Computed values

At the DFT (PBE) level, an As-on-Si substitution in alpha-MoSi2 (1 in 18) shows an a-axis lattice constant of 3.229 Å, a length of lattice vector c of 7.893 Å, an average of the 10 shortest interatomic distances from the doping site of 2.662 Å and a ΔV_atom/V_atom of 0.957 %.